First-principles data

We ran transition-state theory on optB88-vdW//r2SCAN+rVV10 on the reaction [C2H2N3]* + Ru(tmm)(CO)3 → [C2H2N3]Ru(tmm)(CO)2* + CO (Ru(tmm)(CO)3 = tricarbonyl(trimethylenemethane)ruthenium) at a full inhibitor layer of 1,2,4-triazole (bound by triazole + OH* → C2H2N3* + H2O; 3.4 per nm²) on amorphous SiO2 with 4.1 OH/nm² (1.45 nm² surface unit cell, gas-phase pressure of 10 Pa) (remark: not checked against measurements; an unconfirmed saddle; one patch of a glass that a learned potential made; the slab has a lower form; with estimated vibrations) and found that its Arrhenius activation energy of the reaction from the adsorbed state at 250 °C is 1.76 eV, its log10 of the rate constant from the adsorbed state in s⁻¹ at 250 °C is -5.0, its lg(k_rev/s⁻¹), T = 250 °C is 4.3 and its log10 of the reaction probability at 250 °C is -16.3. When the reaction Hf(NMe2)4 → Hf(NMe2)3* + NMe2* (Hf(NMe2)4 = tetrakis(dimethylamido)hafnium) at a full inhibitor layer of acetic acid (bound by AcOH → C2H3O2* + ½ H2; 6.7 per nm²), less one molecule per cell, on bare Cu(111) (1.48 nm² cell) is calculated with optB88-vdW//r2SCAN+rVV10 (remark: not checked against measurements; the inhibitors move aside, over an unknown barrier), the TS energy relative to separated reactants is -0.29 eV, the activation energy from the adsorbed state is 0.69 eV and the energy of the adsorbed products relative to the separated reactants is -0.64 eV.